DFT results

With DFT (r2SCAN), we obtain for the thorium ruthenium boride ThRu2B2 (Fddd) a shear modulus of 59 GPa and a Young's modulus of 161 GPa.
With r2SCAN+rVV10, we obtain for the potassium tungsten molybdenum telluride K2W3Mo3Te6 (P-6) a shear modulus of 23 GPa and a Young's modulus of 57 GPa.
With DFT (r2SCAN), we obtain for LaAsS (Pnma) a shear modulus of 47.8 GPa and a Young's modulus of 119 GPa.
With DFT (r2SCAN), we obtain for delafossite AgFeO2 (R-3m) a shear modulus of 38 GPa and a Young's modulus of 106 GPa.
With DFT (r2SCAN), we obtain for FeRuAl2 intermetallic (Fm-3m) (nonmagnetic calculation) a shear modulus of 110 GPa and a Young's modulus of 280 GPa.
Calculations on the rubidium scandium fluoride RbScF4 (P21/m) with r2SCAN+rVV10 yield a shear modulus of 18.3 GPa and a Young's modulus of 45.8 GPa.
With DFT (PBE), we obtain for TmZrPd4Sn2 (R-3m) a shear modulus of 19.8 GPa and a Young's modulus of 56 GPa.
Calculations on the nickel chromium oxide NiCrO4 (Cmcm) with DFT (r2SCAN) yield a shear modulus of 57 GPa and a Young's modulus of 140 GPa.